{"compound": "Ga6PAs2Sb3", "space_group": "Cm", "system": "neutral Sb_As (site 2 of 2), 36-atom cell, from the pure elements", "method": "r2SCAN", "defect formation enthalpy ΔHf [eV]": 0.59}
{"compound": "Ir2CoAl3", "space_group": "P4/mmm", "system": "neutral Ir vacancy, 24-atom cell, from the pure elements", "method": "r2SCAN", "defect formation enthalpy ΔHf [eV]": 2.22}
{"compound": "Mn3Sn2S2", "space_group": "R-3m", "system": "neutral V_S, 28-atom cell, from the pure elements", "method": "PBEsol", "defect formation enthalpy ΔHf [eV]": 3.19}
{"compound": "Y4Sb3Bi", "space_group": "Pm-3m", "system": "neutral Sb_Bi, 32-atom cell, from the pure elements", "method": "HSE06", "remark": "doubtful: it includes the strain energy of another functional's geometry", "defect formation enthalpy ΔHf [eV]": -0.53}
{"compound": "Ni2B", "space_group": "Pnma", "system": "neutral V_Ni (15-fold site), 24-atom cell, Ni-rich", "method": "r2SCAN", "defect formation enthalpy ΔHf [eV]": 1.58}
{"compound": "Hf3VAl2C2", "space_group": "P3m1", "system": "neutral v_Al (next to 6 Al and 6 Hf), 32-atom cell, from the pure elements", "method": "MS0", "remark": "doubtful: it includes the strain energy of another functional's geometry", "defect formation enthalpy ΔHf [eV]": 2.97}
{"compound": "Hf2TiNi4Ge4", "space_group": "Immm", "system": "neutral V_Ge (9-fold site), 33-atom cell, from the pure elements", "method": "optB88-vdW", "remark": "doubtful: it includes the strain energy of another functional's geometry", "defect formation enthalpy ΔHf [eV]": 1.80}
{"compound": "CrAu5", "space_group": "Cmmm", "system": "neutral V_Cr, 24-atom cell, Au-rich", "method": "HSE06", "remark": "doubtful: it includes the strain energy of another functional's geometry", "defect formation enthalpy ΔHf [eV]": 0.45}
{"compound": "Pt3Cu2Al10", "space_group": "I4/mmm", "system": "neutral V_Al (next to 4 Cu), 30-atom cell, from the pure elements", "method": "PBEsol", "defect formation enthalpy ΔHf [eV]": 2.30}
{"compound": "Y3Rh4In7", "space_group": "P-1", "system": "neutral In_i, 28-atom cell, from the pure elements", "method": "HSE06", "remark": "doubtful: it includes the strain energy of another functional's geometry", "defect formation enthalpy ΔHf [eV]": 1.03}
{"compound": "GeSiC", "space_group": "Cm", "system": "neutral V_Si (next to 1 C), 36-atom cell, from the pure elements", "method": "r²SCAN+SOC", "remark": "doubtful: it includes the strain energy of another functional's geometry", "defect formation enthalpy ΔHf [eV]": 1.14}
{"compound": "AuSn3Sb2", "space_group": "I4/mmm", "system": "neutral V_Au, 30-atom cell, from the pure elements", "method": "BEEF-vdW", "remark": "doubtful: it includes the strain energy of another functional's geometry", "defect formation enthalpy ΔHf [eV]": 0.55}
{"compound": "PtAu2", "space_group": "I4/mmm", "system": "neutral Pt_i, 27-atom cell, Au-rich", "method": "mBEEF", "remark": "doubtful: it includes the strain energy of another functional's geometry", "defect formation enthalpy ΔHf [eV]": 4.08}
{"compound": "LaFe3Ge2", "space_group": "P63/mmc", "system": "neutral O_i, 36-atom cell, from the pure elements", "method": "r2SCAN", "remark": "doubtful: the cell's symmetry or starting geometry may have kept it from a lower structure", "defect formation enthalpy ΔHf [eV]": -3.49}
{"compound": "Ni7B3", "space_group": "P63mc", "system": "neutral V_B, 40-atom cell, Ni-rich", "method": "optPBE-vdW", "remark": "doubtful: it includes the strain energy of another functional's geometry", "defect formation enthalpy ΔHf [eV]": 0.04}
{"compound": "ScNi4Cu", "space_group": "F-43m", "system": "neutral V_Sc, 24-atom cell, from the pure elements", "method": "OFR2", "defect formation enthalpy ΔHf [eV]": 4.86}